Computed values

[CCSD(T)//PBE0-D3(BJ)] gas-phase reaction W(CO)5(OH2) → W(CO)5 + H2O: bond dissociation enthalpy at 298 K = 86.5 kJ/mol
[CCSD(T)//PBE0-D3(BJ)] the gas-phase reaction Ti(SiH3)Cl3 → Ti(SiH3)Cl2 + Cl: bond dissociation enthalpy at 298 K = 424.4 kJ/mol
[CCSD(T)//PBE0-D3(BJ)] gas-phase reaction BMe2(nBu) → BMe2 + nBu (remark: not checked against measurements): bond dissociation enthalpy at 298 K = 418.8 kJ/mol
[PBE0-D3(BJ)] gas-phase reaction SnH3(OMe) → SnH3 + OMe (remark: not checked against measurements): bond dissociation enthalpy at 298 K = 300.2 kJ/mol, reaction entropy at 298 K and 1 bar = 151 J/(mol K)
[r²SCAN-D4//PBE0-D3(BJ)] the gas-phase reaction BH2(NHtBu) → BH2 + NHtBu (remark: not checked against measurements): bond dissociation enthalpy at 298 K = 544.1 kJ/mol
[ωB97M(2)//PBE0-D3(BJ)] gas-phase reaction Mg(iBu)Cl → MgCl + iBu (remark: not checked against measurements): bond dissociation enthalpy at 298 K = 245.6 kJ/mol
[ωB97M(2)//PBE0-D3(BJ)] the gas-phase reaction La(allyl)3 → La(allyl)2 + allyl (remark: not checked against measurements): bond dissociation enthalpy at 298 K = 298.9 kJ/mol
[r²SCAN-D4//PBE0-D3(BJ)] gas-phase reaction LaCp2(OSiMe3) → LaCp2 + OSiMe3 (remark: not checked against measurements): bond dissociation enthalpy at 298 K = 518.2 kJ/mol
[r²SCAN-D4//PBE0-D3(BJ)] gas-phase reaction SiMe3Et → SiMe2Et + Me: bond dissociation enthalpy at 298 K = 356.1 kJ/mol
[ωB97M-V//PBE0-D3(BJ)] gas-phase reaction WOCl4(PH3) → WOCl4 + PH3 (remark: this method missed its lab check): bond dissociation enthalpy at 298 K = 40.6 kJ/mol, Gibbs energy of reaction at 298 K and 1 bar = -3 kJ/mol, Gibbs energy of reaction at 500 K and 1 bar = -34 kJ/mol, Gibbs energy of reaction at 700 K and 1 bar = -64 kJ/mol
[ωB97M(2)//PBE0-D3(BJ)] gas-phase reaction GaMe2(OEt) → GaMe2 + OEt (remark: not checked against measurements): bond dissociation enthalpy at 298 K = 404.8 kJ/mol
[r²SCAN-D4//PBE0-D3(BJ)] gas-phase reaction MnEt(CO)5 → Mn(CO)5 + Et: bond dissociation enthalpy at 298 K = 156.4 kJ/mol
[ωB97M-V//PBE0-D3(BJ)] gas-phase reaction Ti(CF3)(OMe)3 → Ti(CF3)(OMe)2 + OMe (remark: not checked against measurements; unsure, as CCSD(T) disagrees; a species has a lower, rearranged form): bond dissociation enthalpy at 298 K = 382.4 kJ/mol, Gibbs energy of reaction at 298 K and 1 bar = 330 kJ/mol, Gibbs energy of reaction at 500 K and 1 bar = 291 kJ/mol, Gibbs energy of reaction at 700 K and 1 bar = 251 kJ/mol
[ωB97M-V//PBE0-D3(BJ)] gas-phase reaction Mn(CO)5 → Mn(CO)4 + CO (remark: this method missed its lab check; a ground state's spin is unsure): bond dissociation enthalpy at 298 K = 168.4 kJ/mol, Gibbs energy of reaction at 298 K and 1 bar = 120 kJ/mol, Gibbs energy of reaction at 500 K and 1 bar = 86 kJ/mol, Gibbs energy of reaction at 700 K and 1 bar = 53 kJ/mol
[ωB97M-V//PBE0-D3(BJ)] gas-phase reaction MoCl5(OH) → MoCl5 + OH (remark: not checked against measurements): bond dissociation enthalpy at 298 K = 168.6 kJ/mol, Gibbs energy of reaction at 298 K and 1 bar = 124 kJ/mol, Gibbs energy of reaction at 500 K and 1 bar = 93 kJ/mol, Gibbs energy of reaction at 700 K and 1 bar = 63 kJ/mol
[r²SCAN-D4//PBE0-D3(BJ)] gas-phase reaction AlH3(NHMe2) → AlH3 + HNMe2 (remark: this method missed its lab check): bond dissociation enthalpy at 298 K = 139.4 kJ/mol
[r²SCAN-D4//PBE0-D3(BJ)] gas-phase reaction AlMeCl2(NH2Me) → AlMeCl2 + MeNH2 (remark: this method missed its lab check): bond dissociation enthalpy at 298 K = 150.6 kJ/mol
[PBE0-D3(BJ)] gas-phase reaction BBr3(NH2Me) → BBr3 + MeNH2 (remark: this method missed its lab check): bond dissociation enthalpy at 298 K = 140.7 kJ/mol, reaction entropy at 298 K and 1 bar = 166 J/(mol K)
[PBE0-D3(BJ)] gas-phase reaction ZnMe(OSiMe3) → ZnMe + OSiMe3 (remark: not checked against measurements): bond dissociation enthalpy at 298 K = 427.2 kJ/mol, reaction entropy at 298 K and 1 bar = 145 J/(mol K)
[CCSD(T)//PBE0-D3(BJ)] gas-phase reaction TaCl3(NMe2)2 → TaCl3(NMe2) + NMe2 (remark: not checked against measurements): bond dissociation enthalpy at 298 K = 307.9 kJ/mol
[PBE0-D3(BJ)] gas-phase reaction In(allyl)Cl2 → InCl2 + allyl (remark: not checked against measurements): bond dissociation enthalpy at 298 K = 181.5 kJ/mol, reaction entropy at 298 K and 1 bar = 157 J/(mol K)
[r²SCAN-D4//PBE0-D3(BJ)] gas-phase reaction Pd(CO)4 → Pd(CO)3 + CO (remark: not checked against measurements): bond dissociation enthalpy at 298 K = 58.8 kJ/mol
[ωB97M(2)//PBE0-D3(BJ)] gas-phase reaction WCl4(NH2)2 → WCl3(NH2)2 + Cl: bond dissociation enthalpy at 298 K = 210.9 kJ/mol
[CCSD(T)//PBE0-D3(BJ)] gas-phase reaction NbCl5(OMe2) → NbCl5 + Me2O (remark: not checked against measurements): bond dissociation enthalpy at 298 K = 79.3 kJ/mol
[ωB97M-V//PBE0-D3(BJ)] gas-phase reaction Ir(hfac)(C2H4)2 → Ir(hfac)(C2H4) + C2H4, hfac: hexafluoroacetylacetonato (remark: not checked against measurements): bond dissociation enthalpy at 298 K = 228.6 kJ/mol, Gibbs energy of reaction at 298 K and 1 bar = 174 kJ/mol, Gibbs energy of reaction at 500 K and 1 bar = 136 kJ/mol, Gibbs energy of reaction at 700 K and 1 bar = 99 kJ/mol
[ωB97M(2)//PBE0-D3(BJ)] gas-phase reaction Al(NMe2)2(OiPr) → Al(NMe2)(OiPr) + NMe2 (remark: not checked against measurements): bond dissociation enthalpy at 298 K = 383.0 kJ/mol
[ωB97M(2)//PBE0-D3(BJ)] the gas-phase reaction PH2(iPr) → PH2 + iPr: bond dissociation enthalpy at 298 K = 289.3 kJ/mol
[r²SCAN-D4//PBE0-D3(BJ)] gas-phase reaction TiF(OMe)3 → Ti(OMe)3 + F: bond dissociation enthalpy at 298 K = 588.6 kJ/mol
[CCSD(T)//PBE0-D3(BJ)] gas-phase reaction Ni(dmp)2 → Ni(dmp) + dmp, dmp: 3-dimethylaminopropyl (remark: not checked against measurements; the program warned about an electronic state): bond dissociation enthalpy at 298 K = 348.6 kJ/mol
[ωB97M-V//PBE0-D3(BJ)] gas-phase reaction Hf(NMe2)3(NC4H8) → Hf(NMe2)3 + NC4H8, NC4H8: pyrrolidino (remark: not checked against measurements): bond dissociation enthalpy at 298 K = 390.3 kJ/mol, Gibbs energy of reaction at 298 K and 1 bar = 338 kJ/mol, Gibbs energy of reaction at 500 K and 1 bar = 298 kJ/mol, Gibbs energy of reaction at 700 K and 1 bar = 259 kJ/mol
[CCSD(T)//PBE0-D3(BJ)] gas-phase reaction Ga(acnac) → Ga + acnac, acnac: 4-methylamino-3-penten-2-onato (remark: not checked against measurements): bond dissociation enthalpy at 298 K = 397.6 kJ/mol
[ωB97M(2)//PBE0-D3(BJ)] gas-phase reaction Zr(NH2)2(NMe2)2 → Zr(NH2)2(NMe2) + NMe2 (remark: not checked against measurements): bond dissociation enthalpy at 298 K = 366.7 kJ/mol